Simulation summary

Calculations on the (11-20) surface of Au3Cu (space group R-3m) (8.5 Å film) with BEEF-vdW yield a WF of 5.10 eV.

Calculations on the (001) surface of SrMg4Ag2 (space group P42/mnm) (11.4 Å film) with GGA-PBEsol yield a WF of 3.58 eV.

With r2SCAN meta-GGA, we obtain for the (10-10) surface of MgCuP (space group P-62m) (10.9 Å film) a WF of 2.93 eV.

With GGA-PBEsol, we obtain for Ag4Al3(11-20) surface (space group R3m, #160) (film 4.4 angstroms in thickness) a WF of 4.43 eV.

With r2SCAN meta-GGA, we obtain for Hf3TiPd2(110) surface (space group P4mm, #99) (film 4.6 angstroms in thickness) a WF of 4.06 eV.

With r2SCAN meta-GGA, we obtain for Y6Bi5Te(010) surface (space group C2/m, #12) (film 13.2 angstroms in thickness) a WF of 3.69 eV.

With HSE06 hybrid DFT, we obtain for CaAu2GaAl(100) surface (space group I-4m2, #119) (film 8.3 angstroms in thickness) a WF of 3.91 eV.

Calculations on Pu2TaRh9(0001) surface (space group P-3m1, #164) (film 20.4 angstroms in thickness) with HSE06 hybrid DFT yield a WF of 3.95 eV.

Calculations on Ta3Ru(110) surface (space group Fm-3m, #225) (film 4.5 angstroms in thickness) with HSE06 hybrid DFT yield a WF of 4.44 eV.

Calculations on ScMnSi(100) surface (space group P4/nmm, #129) (film 3.7 angstroms in thickness) with GGA-PBEsol yield a WF of 3.70 eV.

With GGA-PBEsol, we obtain for a (10-10)-oriented surface of SnAs (tin arsenide) (space group P6_3/mmc, #194) (film 13.7 angstroms in thickness) a WF of 4.80 eV.

Calculations on a slab model of the (100) surface of Fe2Pd8Ag (thickness: approx. 13 Å, indexing: ordered cell, substitution: Ni for outermost Fe) with GGA-PBEsol yield a WF of 4.96 eV.